First-principles data

I41/amd TiO2 (anatase) as a freestanding (112) slab 2 cation layers thick, uncovered surfaces
functional: LDA on r2SCAN+rVV10 geometries
remark: not checked against measurements; these methods wrongly put other TiO2 phases below rutile
total energy of the uncleaved crystal relative to that of bulk rutile (space group P42/mnm): -35.8 meV per cation

aqueous-phase ligand exchange [Al(C2O4)(H2O)4]⁺ + C2O4²⁻ → [Al(C2O4)2(H2O)2]⁻ + 2 H2O, ligand, in any protonation state: oxalate
functional: PBE0-D3(BJ)/SMD//B3LYP-D4 with no outer waters
remark: the same calculation in ωB97M-V/SMD missed its lab check; the method's mean absolute error on like measurements is 8.8 log units
decadic logarithm of the complexation constant at 25 °C: 20.1

conversion of Ta(NH2)I* + H* to Ta(NH2)* + HI* on the N termination of ε-TaN(10-11)
functional: r2SCAN+rVV10//rev-vdW-DF2
remark: this method puts whole depositions too far uphill
reaction energy E_rxn, non-interacting separate adsorbates: 2.73 eV

amorphous In-Zn-O with In:Zn = 5:1, O atom (bonded to 4 In; 2.99 Å from the defect) at an O vacancy (charge 0; the missing O was bonded to 3 In and 1 Zn; nearest metals In at 1.8 Å, Zn at 2.4 Å, In at 2.6 Å, In at 2.7 Å and In at 3.0 Å)
functional: HSE06 on r2SCAN geometries
remark: such values missed their lab check; a learned potential made the glass; it may ionize in a larger cell
C_Q(¹⁷O): -3.51 MHz

gas-phase reaction Cu(P(CH3)3)(acac) → Cu(P(CH3)3) + acac, acac: acetylacetonate
functional: RPBE//PBE0-D3(BJ)
remark: not checked against measurements
enthalpy change for the reaction at 298 K: 358.6 kJ/mol

cubic Dy2O3, N_{i} defect
functional: r2SCAN
nitrogen Bader net charge at a total defect charge of +3: 0.41 e
nitrogen Bader net charge at a total defect charge of +2: 0.08 e
nitrogen Bader net charge at a total defect charge of 0: -0.70 e
nitrogen Bader net charge at a total defect charge of -1: -1.11 e

gaseous iPrCpH, name: 1-isopropylcyclopentadiene
functional: binary-encounter-Bethe (BEB) theory on Hartree-Fock orbitals with an ωB97M-V threshold
remark: not checked against measurements
electron-impact ionization rate constant (Maxwellian EEDF, T_e = 2 eV): 6.3e-16 m³/s
electron-impact ionization rate constant (Maxwellian EEDF, T_e = 3 eV): 4.2e-15 m³/s
electron-impact ionization rate constant (Maxwellian EEDF, T_e = 5 eV): 2.5e-14 m³/s
electron-impact ionization rate constant (Maxwellian EEDF, T_e = 10 eV): 1.3e-13 m³/s

gas-phase EI fragmentation WFCl3 + e⁻ → [WCl3]⁺ + F + 2e⁻
functional: B2GP-PLYP-D3(BJ)//ωB97X-D3(BJ)
remark: not checked against measurements; a ground state's spin is unsure
thermochemical threshold E_th(0 K): 13.24 eV

amorphous In-Zn oxide (In:Zn = 1:1), Zn atom (neighbours O at 1.95, 1.99, 2.04 and 2.09 Å; nearest metal Zn at 2.80 Å; 2.08 Å from the defect) at an O vacancy (charge +1; the missing O was bonded to 2 In and 1 Zn; nearest metals In at 2.0 Å, Zn at 2.1 Å, In at 2.2 Å, In at 3.1 Å and In at 3.3 Å)
functional: r2SCAN
remark: not checked against measurements; a learned potential made the glass; it may ionize in a larger cell; the isotropic part lacks core polarization; this form is never the stable one in HSE06
a_iso(⁶⁷Zn): 16.3 MHz
⁶⁷Zn HFC tensor principal value of least magnitude: 13.9 MHz
principal ⁶⁷Zn hyperfine coupling constant of intermediate magnitude: 14.5 MHz
principal ⁶⁷Zn hyperfine coupling constant of largest magnitude: 20.4 MHz

hydroxylated wurtzite ZnO(0001), with 5.6 bridging OH per nm², etch step *Zn + *OH + HBr(g) → *Zn-Br + H2O(g) (HBr turning OH into H2O), 1.08 nm² slab model
functional: RPBE//r2SCAN+rVV10
remark: not checked against measurements; a better way to the gas may need less; the polar slab has an unscreened field
energy required to desorb the volatile reaction product: 0.61 eV

Cu(100) with Ti in a quarter of its top layer
functional: r2SCAN+rVV10
remark: the added element's arrangement is assumed
work function φ: 4.00 eV

Al(C2H5)2(acac) adsorbed on Al/Ir-terminated IrAl(110), acac: acetylacetonate
functional: rev-vdW-DF2
remark: this method missed its lab check; a bond is so stretched that an adsorbate may be little more than its pieces
ΔE_ads (negative for stable adsorption): -1.98 eV
formation energy referenced to solid Al and gas-phase CH4, H2O and H2: 4.25 eV

wurtzite GaN, v_{Ga} defect, charge -1, spin 1, about Cs symmetry, nucleus: N with 3 Ga at 1.92 to 1.93 Å, with the most spin, mean of 2 alike
functional: HSE06
¹⁴N isotropic hyperfine coupling constant: 18.7 MHz
b(¹⁴N) in A∥ = a + 2b: 19.1 MHz
C_Q(¹⁴N): 4.11 MHz
quadrupole asymmetry parameter: 0.04
integrated spin magnetization in the atom's Voronoi volume: 0.841 electrons
s-projected spin magnetization within the atom's PAW sphere: 0.024 electrons

aqueous cleavage of the Si-C bond of SiF-CH2 at a corner of the cage Si4(CH2)6, whose other corners bear H (a cluster model of SiC) by acid hydrolysis with H3O⁺, extra explicit H2O: 3, etchant: 1 mol/L, pathway: direct, no adduct
functional: ωB97M-V/SMD//B3LYP-D4
remark: this method missed its lab check; the change with temperature is unreliable; probably too high, as the hydronium must stay beside the bond
free energy of activation ΔG_act (80 °C, max. rise from reactants or any prior minimum): 187.2 kJ/mol
base-10 logarithm of the per-bond Eyring rate in s⁻¹ at 80 °C and an etchant concentration of 1 mol L⁻¹: -14.8
free energy of activation ΔG_act (160 °C, max. rise from reactants or any prior minimum): 198.9 kJ/mol
base-10 logarithm of the per-bond Eyring rate in s⁻¹ at 160 °C and an etchant concentration of 1 mol L⁻¹: -11.0

Hf(OtBu)4 adsorbed on hydroxylated monoclinic HfO2(-111), with 2.3 terminal OH and 2.3 bridging OH per nm², adsorbed without dissociation, 0.57/nm²
functional: r2SCAN+rVV10
E_def,surf: 1.58 eV
adsorbate contribution to the deformation energy: 2.85 eV
interaction energy of adsorbate and substrate frozen in their adsorbed geometries: -7.57 eV
ΔE_c,nl on adsorption (nonlocal dispersion term): -1.56 eV

tetragonal (P42/nmc) ZrO2 co-doped with Gd on 12.5% and Ti on 6.25% of the cation sites, with compensating vacancies on 3.12% of the O sites, 0 GPa, Zr26Gd4Ti2O62 quasirandom supercell, single configuration
functional: r2SCAN+rVV10
remark: the tetragonal cell is distorted, and is tetragonal only on average; the cell is held, and may deform if free
average Born effective charge of Gd: 4.08 e
average Born effective charge of Zr: 5.42 e
average Born effective charge of Ti: 5.13 e
average Born effective charge of O: -2.70 e

an O vacancy near the interface of amorphous HfO2 on amorphous In3GaZn2O8, 0.5 Å into the amorphous In3GaZn2O8 from interface 2
functional: TASK
remark: one site in one model; one charge is only metastable; the defect moves or rebonds away from this site; a lower structure may be missing; the same calculation in HSE06 missed its lab check
(+2/+1) charge transition level above the a-In3GaZn2O8 VBM: 3.49 eV

amorphous Al2O3 with 7.2 OH/nm², isopropoxodimethylaluminium adsorbed on a full inhibitor layer of bis(dimethylamino)dimethylsilane (bound by SiMe2(NMe2)2 + H* → SiC4H12N* + C2H7N; 1.8 per nm²), less one molecule per cell,, slab cell with a surface area of 1.11 nm²
functional: transition-state theory on HSE06-D3(BJ)//r2SCAN+rVV10
remark: not checked against measurements; one patch of a glass that a learned potential made; the slab has a lower form; with estimated vibrations
Arrhenius desorption activation energy of the intact molecule at 250 °C: 2.38 eV
base-10 logarithm of the rate constant for desorption of the intact molecule in s⁻¹ at 150 °C: -7.8
base-10 logarithm of the rate constant for desorption of the intact molecule in s⁻¹ at 250 °C: -2.3
base-10 logarithm of the rate constant for desorption of the intact molecule in s⁻¹ at 350 °C: 1.3

interstitial nitrogen at the (111) twin boundary in NiSi (MnP structure type), optimal segregation site, A = 1.14 nm² per solute atom
functional: r2SCAN
solute-to-nearest-Si distance for the N solute: 1.82 Å
solute-to-nearest-Ni distance for the N solute: 2.01 Å
N solute charge from Bader analysis: -1.97 e
site volume of the N solute from Voronoi tessellation: 8.9 Å^3

W2B in I4/mcm
functional: rev-vdW-DF2
remark: not checked against measurements
formation energy: -0.26 eV/atom
measured: formation enthalpy = -65.3 kJ/mol (tetragonal C16 CuAl2-type, 298 K)

protonation of adsorbed acac by CH3OH* to form Hacac* and CH3O* on Pt(111), Hacac: acetylacetone (enol), acac: acetylacetonate
functional: harmonic transition-state theory on RPBE//rev-vdW-DF2
log10 k_fwd (s⁻¹ per site, unit coverages) at 200 °C: 6.1
log10 k_fwd (s⁻¹ per site, unit coverages) at 300 °C: 7.1
log10 k_fwd (s⁻¹ per site, unit coverages) at 400 °C: 7.9
log10 of the backward rate constant in site⁻¹ s⁻¹ at 300 °C and unit coverages: 13.1

one nickel atom on an unsupported 1H-WS2 monolayer with two neighbouring sulfur vacancies on the upper side
functional: rev-vdW-DF2 on r2SCAN+rVV10 geometries
remark: the same calculation in r2SCAN+rVV10 missed its lab check
E_bind at the most favourable binding site, free-atom reference, positive when bound: 4.47 eV
saddle-point energy for passing through, measured from the free-atom limit: -0.70 eV
energy of the lowest-energy site referenced to the adatom on the pristine sheet: -1.31 eV
saddle-point energy for permeation through the sheet, relative to an adatom on the pristine sheet: 2.46 eV

Al2O3 on Si(001), O atom (bonded to 1 Si at 1.60 Å and 1 Al at 1.76 Å with an angle of 175°; 3.3 Å from the defect's centre; 1.2 Å into the amorphous Al2O3 from the interface) at a Si dangling bond (backed by three Si) (charge +1; 1.0 Å into the Si from the interface) in a stack
functional: HSE06
remark: one small model of the interface
O IAO charge (ground state): -0.90 e

the gas-phase dissociative electron attachment e⁻ + ZrCl2(NEt2) → ZrCl2⁻ + NEt2
functional: PBE0-D3(BJ)//ωB97X-D3(BJ)
remark: not checked against measurements
thermochemical threshold E_th(0 K): 2.73 eV